{"formula": "H₂ on Ru(101̄5) with 1.8 chd nm⁻² preadsorbed", "case": "1.69 nm² cell, chd: 1,3-cyclohexadiene", "xc": "r2SCAN+rVV10//rev-vdW-DF2", "remark": "the same calculation in rev-vdW-DF2 missed its lab check on clean surfaces; an adsorbed state may be short-lived; it may split as it lands; the clean surface's cell may differ in width", "coverage-induced change in adsorption energy from the clean surface (positive if weaker) [eV]": 0.06}
{"formula": "gas-phase reaction Mo(N(CH3)2)4 + cyclo[OSiH2OSiH2] → Mo(OSiH2OSiH2N(CH3)2)(N(CH3)2)3", "case": "second reactant: a molecular model of a siloxane ring of two Si; surface modeled: silica", "xc": "PW6B95-D3(BJ)//ωB97X-D3(BJ)", "remark": "not checked against measurements", "heat of reaction ΔH at 298 K [kJ mol⁻¹]": -129.3}
{"formula": "amorphous W₂N with one added Y atom", "case": "relaxed from the largest voids, site-averaged", "xc": "RPBE on r2SCAN geometries", "remark": "the same calculation in r2SCAN missed its lab check; a learned potential made the glass; a lower path may be missing; single hops understate the barrier to diffusion", "E_m of the easiest single hop [eV]": 2.22}
{"formula": "Cl adsorbed as a single atom on NiSi(111) with Ni/Si termination and 8.6 CO units per nm² preadsorbed", "case": "supercell area of 1.16 nm²", "xc": "rev-vdW-DF2", "remark": "the surface itself rearranges; the layer rearranges into a higher form than its reference, and a lower one may exist", "total net Bader charge summed over the adsorbate atoms [e]": -0.71, "Δφ on adsorption [eV]": 0.11, "highest-frequency harmonic mode of the adsorbate [cm⁻¹]": 318}
{"formula": "H-terminated Si(110) (initially one H per surface Si) with 9.6 H atoms per nm² replaced by F", "case": "recoil ejection of SiF from the surface, single 8.71 eV recoil event, entire SiF fragment knocked perpendicularly away from the surface, initially held by 3 Si–Si bonds with its Si atom 1.34 Å lower than the highest atom, lateral cell area 1.25 nm², 0 K", "xc": "r2SCAN molecular dynamics", "increase in potential energy at t = 8.89 fs [eV]": 0.89, "increase in potential energy at t = 18.4 fs [eV]": 2.46, "increase in potential energy at t = 29.08 fs [eV]": 3.85, "increase in potential energy at t = 42.29 fs [eV]": 5.00, "increase in potential energy at t = 58.42 fs [eV]": 6.12, "increase in potential energy at t = 80.29 fs [eV]": 6.93}
{"formula": "oxygen vacancy with an added hydrogen atom near the interface of monoclinic HfO₂(001) deposited on amorphous SiO₂", "case": "0.5 Å from interface 2, on the monoclinic HfO₂ side", "xc": "HISS", "remark": "one site in one model; includes a wider rearrangement of the stack; not checked against measurements", "passivation reaction energy (negative if exothermic) exchanging atoms with H2 molecules (Fermi level at mid-gap of monoclinic HfO2) [eV]": -0.71}
{"formula": "splitting of chemisorbed Hf(CH₃) into a hafnium adatom and adsorbed CH₃ on HfN(100) with a mixed hafnium/nitrogen termination", "xc": "optB88-vdW//rev-vdW-DF2", "remark": "the same calculation in rev-vdW-DF2 missed its lab check", "transition-state energy relative to the adsorbed reactant [eV]": 1.04}
{"formula": "near-interfacial H_i defect in an a-La₂O₃/a-SiO₂ stack", "case": "host a-SiO₂, depth from interface 2: 3.5 Å, bonded neighbors: 1 O at q = +1, 1 Si at q = -1", "xc": "HSE06", "remark": "one site in one model; this method missed its lab check", "isotropic hyperfine coupling constant A_iso of the 1H nucleus with the most spin density, charge state 0 [MHz]": 1461.2}
{"formula": "hexagonal Ta₅N₆", "sg": "No. 193", "case": "Ir in an interstitial position", "xc": "RPBE on r2SCAN geometries", "remark": "not checked against measurements", "Ir defect formation energy (reference: elemental bulk Ir) [eV]": 5.33}
{"formula": "near-interface C–H complex (C on the Si site) in HfO₂/Si(001)", "case": "interface 1 (HfO₂ on the upper Si(001) face), 3.2 Å into the Si", "xc": "HSE06", "remark": "one site in one model; not checked against measurements", "binding energy with respect to the hydrogen interstitial 7.9 Å deep in the silicon (positive when bound) for a Fermi level at the silicon conduction band edge [eV]": 1.38}
{"formula": "initially unpassivated InP(110) with bromine adsorbed to an areal density of 5.4 atoms/nm²", "case": "1.47 nm² supercell", "xc": "r2SCAN+rVV10", "remark": "a rebuilt layer, which a real surface needn't reach; from a provisional projection", "average Br–In ICOHP of added Br bonded to 1 In [eV]": -5.48, "mean ICOBI per Br–In bond, added Br with 1 In neighbours": 0.91}
{"formula": "carbon-doped Si₃Ge (P-4m2) containing 1.9×10²⁰ cm⁻³ of substitutional C_Ge (1.56% of that sublattice)", "case": "ordered-alloy model without spin-orbit coupling, periodic arrangement of neutral dopant atoms, undoped bulk r2SCAN cell dimensions", "xc": "LAK on r2SCAN geometries", "remark": "not checked against measurements", "number of free carriers each dopant contributes to the host bands": 0.00}
{"formula": "non-crystalline In–Ga–Zn oxide with [In]:[Ga]:[Zn] = 1:4:1", "case": "O atom (neighbours Ga at 1.80 Å (which has 4 O), Ga at 1.83 Å (5 O); 2.92 Å from the defect) at an O vacancy holding one H (charge -1; as H on metal; the missing O was bonded to 3 Ga; nearest metals Ga at 1.7 Å, Ga at 1.7 Å, Ga at 1.7 Å, Ga at 3.5 Å and Ga at 3.7 Å)", "xc": "LAK on r2SCAN geometries", "remark": "such values missed their lab check; a learned potential made the glass; metals trap two of the electrons, and in HSE06 such forms are almost never as stable as charge +1", "¹⁷O quadrupolar coupling constant C_Q [MHz]": -7.12, "EFG asymmetry parameter η": 0.16}
{"formula": "CdTe", "sg": "F-43m", "case": "interstitial Cu at the Cd core of the Frank partial of interstitial type, Burgers vector 1/3⟨111⟩, line along ⟨110⟩, fault plane (111), lowest core structure found, one defect per 18.5 Å of line", "xc": "r²SCAN", "remark": "this method missed its lab check in Si; includes the potential of a charged line, which depends on the cell", "defect–dislocation binding energy for q = +1, positive for attraction [eV]": 0.72}
{"formula": "a shorted capacitor of polar (Pca21) Hf0.5Zr0.5O2 (001) between RuAl(110) electrodes", "case": "8 cation planes thick, ordered alloy, CsCl-type RuAl strained to fit the film, abrupt single-domain model, polarization counted from cubic fluorite, with 1/2 O added for each outermost cation at its top interface, polarized away from the top interface", "xc": "PBEsol on r2SCAN+rVV10 geometries", "remark": "the same calculation in HSE06 missed its lab check", "φ_Bn at the interface where P points from the electrode into the film [eV]": 1.40, "Φ_n (P pointing toward the interface) [eV]": 1.45, "hole Schottky barrier height with polarization pointing away from the interface [eV]": 2.65, "hole SBH at the interface on the head side of the polarization vector [eV]": 2.60}
{"formula": "HI* → H* + I* on CO-precovered Ir(111) (7.8 CO/nm²)", "case": "supercell area of 1.03 nm²", "xc": "optB88-vdW//rev-vdW-DF2", "remark": "not checked against measurements; the layer rearranges into a higher form than its reference, and a lower one may exist; an adsorbed state may be short-lived", "ΔE_rxn (species adsorbed separately) [eV]": -1.56}